Calculated properties

According to SevenNet-0 (machine-learned potential), K6O2BrI in #123 (remark: without LO-TO splitting) has a highest optical phonon frequency at Γ of 300 cm^-1.
At the DFT-PBE level, Ba2RuTaO6 in P4/mmm (+3% biaxial strain in the (001) plane, other dimensions held) shows a DOS near E_F (about ±0.2 eV) of 0.293 states/eV per atom, a spin polarization ratio near the Fermi energy of -45.61 %, a largest local spin magnetic moment μ_spin of 0.978 μ_B, an E_strained − E_unstrained of 27.02 meV per atom and a mean in-plane stress (negative in compression) of 10.17 GPa.